UMn$_2$ in Fd$\bar{3}$m, (110) facet, half a plane of Mn termination above UMn; r²SCAN; local moment on the manganese atoms nearest the surface: 3.91 μB; local moment on the uranium atoms nearest the surface: 2.64 μB
Rb$_2$PbO$_3$ in Pnma, H$_{i}$, in the growth that favours it most; r²SCAN with HSE06 band edges; midgap formation energy: 0.06 eV
SrCu$_4$Sn$_2$ in I4/mcm, indium dissolved at low concentration; r²SCAN (remark: it replaces Sn); solution energy at the solubility limit: 0.16 eV; ΔV on adding the solute: 0.1 Å³ per solute atom
MgSnN$_2$ in I$\bar{4}$2d, V$_{N}$; r²SCAN with HSE06 band edges; free-to-bound emission linewidth at 300 K (electron capture in charge state +2): 0.39 eV
OI-HfO$_2$, Hf$_{i}$; HSE; (+5/+4) thermodynamic transition level above the valence band edge: 0.31 eV; (+5/+4) thermodynamic transition level below the conduction band edge: 5.66 eV; (+4/+3) thermodynamic transition level above the valence band edge: 3.69 eV; (+4/+3) thermodynamic transition level below the conduction band edge: 2.28 eV; (+1/0) thermodynamic transition level above the valence band edge: 4.48 eV; donor ionization energy (+1/0): 1.49 eV
SrMgNiH4 in P213, Ni vacancy, in equilibrium with the phases into which the crystal would decompose; r²SCAN with HSE06 band edges (remark: further charges may be stable); formation energy at the VBM for charge state 0: 0.73 eV; formation energy at the VBM for charge state -2: 6.16 eV
AgCuHgGeS4 in I-4, Ge vacancy, in the growth that favours it most; r²SCAN with HSE06 band edges (remark: further charges may be stable); formation energy at the VBM for charge state +2: 2.16 eV; formation energy at the VBM for charge state +1: 2.68 eV; formation energy at the VBM for charge state 0: 3.08 eV; formation energy at the VBM for charge state -1: 4.20 eV; formation energy at the VBM for charge state -2: 4.83 eV; formation energy at the VBM for charge state -3: 6.17 eV
Re6Se7I4 in R3c, Te on I's site, site 6a at 0 0 0.14, in equilibrium with the phases into which the crystal would decompose; r²SCAN+rVV10 with HSE06 band edges (remark: further charges may be stable); midgap formation energy: -0.28 eV
In2Se3 in Cc, (010) surface, ending in In over Se; r²SCAN+rVV10; theoretical forbidden gap width at the crystal surface: 0.90 eV
Ba$_5$Nb$_4$O$_{15}$ in P$\bar{3}$m1, V$_{Nb}^{0}$, site 2c at 0 0 0.32, Nb-rich; r²SCAN; E$_f$: 12.1 eV
CaV0.125Zr0.875O3 in Pnma, random alloy; HSE; theoretical bandgap energy: 2.7 eV
La5AgZn4 in P4/mmm, (001) surface, ending in Ag over La; r²SCAN; work function: 4.0 eV
Al in Fm-3m, H migration by the interstitial mechanism, fcc; r²SCAN; 3D migration barrier: 0.21 eV
Mg$_4$RhPd in P4/mmm, (100) facet, half a plane of Mg$_2$Rh termination above Mg$_2$Pd; r²SCAN; surface energy: 1.4 J m⁻²
BiIn$_3$Te$_2$ in I4/mmm, (101) facet, In termination above Te, In and Te; r²SCAN+rVV10; work function: 4.4 eV
β-Si$_3$N$_4$ in P6$_3$/m, O$_{i}$–C$_{Si}$ complex; PBE0 (remark: C_Si–O_i(0) can rearrange into a lower defect; C_Si–O_i can rearrange into a lower defect); (0/−2) thermodynamic transition level above the valence band edge: 3.05 eV
CaLaPdAu in Amm2, (100) surface, ending in half a plane of CaPd over LaAu; r²SCAN; work function: 2.9 eV
Ba$_7$Zr(BO$_3$)$_6$ in R$\bar{3}$, N$_{O}$, site 18f at 0.04 0.15 0.38, in the growth that favours it most; r²SCAN with HSE06 band edges; midgap formation energy: 1.58 eV
KSc$_2$F$_7$ in Cmmm, K$_{i}$; r²SCAN with HSE06 band edges (remark: further charges may be stable); number of unpaired electrons per defect of charge +1: 0.00; number of unpaired electrons per defect of charge 0: 1
CsOH·3H$_2$O in P2$_1$/c, F$_{O}$, site 4e at 0.3 0.53 0.11, in the growth that favours it most; r²SCAN+rVV10 with HSE06 band edges; formation energy at the VBM for charge state +1: -3.18 eV; formation energy at the VBM for charge state -1: 6.06 eV
K$_4$Ru$_2$OCl$_{10}$ in I4/mmm, (101) facet, half a plane of K termination above 2 Cl; r²SCAN+rVV10; outward displacement of the outermost K atoms relative to the slab centre: -0.13 Å
GaP, V$_{P}$-mediated S$_{P}$ diffusion, doubly positive; RPA+ on HSE06's orbitals (remark: The guest and the vacancy have formal charges of one sign, so they may repel, and be kept together only by the definition; The program warned of gap_may_close; this method missed its lab check); 3D migration barrier: 2.66 eV
ZnP2O6 in Cc, (100) surface, ending in half a plane of O over O and 2 P, from the bulk band edges; HSE; E$_{vac}$ − E$_{CBM}$: 4.6 eV
LuAlO$_3$ perovskite, (010) facet, half a plane of LuO termination above O, from the bulk band edges; r²SCAN; E$_{vac}$ − E$_{CBM}$: -0.9 eV
ErNi2B2 in C2/c, (101) surface, ending in NiB over Er; r²SCAN; work function: 4.0 eV
RhSbP in P2$_1$/c, S$_{P}$; r²SCAN with HSE06 band edges (remark: further charges may be stable); (+1/0) thermodynamic transition level above the valence band edge: 0.61 eV; donor ionization energy (+1/0): 0.12 eV
La$_4$MgIr in F$\bar{4}$3m, V$_{La}^{0}$, site 24f at 0.31 0 0, La-rich; r²SCAN; unrelaxed defect formation energy: 1.79 eV; net moment change: 0.0 μB
AgCuAl$_2$Te$_4$ in I$\bar{4}$2m, V$_{Ag}$; r²SCAN+rVV10 with HSE06 band edges; acceptor ionization energy (0/−1): 0.07 eV; (0/−1) thermodynamic transition level below the conduction band edge: 1.42 eV
Cd$_3$SiO$_5$ in P4/nmm, small electron polaron; r²SCAN (remark: no self-trapped carrier was found); energy gain of the trapped state over the delocalized state: 0.00 eV
SnSe in Pnma; r²SCAN+rVV10; monolayer electron affinity: 3.27 eV; monolayer thickness between outermost atomic centers: 2.93 Å; centre-to-centre layer separation in the crystal: 5.76 Å; shortest interlayer contact distance d$_{min}$: 3.48 Å
Fe$_3$Rh$_4$Zn in R$\bar{3}$m, (11$\bar{2}$0) facet, Fe$_3$Rh$_4$Zn termination above Fe$_3$Rh$_4$Zn; r²SCAN; outward displacement of the outermost Rh atoms relative to the slab centre: -0.10 Å; outward displacement of the outermost Fe atoms relative to the slab centre: 0.00 Å; outward displacement of the outermost Zn atoms relative to the slab centre: 0.08 Å
tetragonal PbTiO3 in P4mm, interstitial Pb; r²SCAN with HSE06 band edges (remark: further charges may be stable); (+1/0) thermodynamic transition level above the valence band edge: 2.76 eV; donor ionization energy (+1/0): 0.30 eV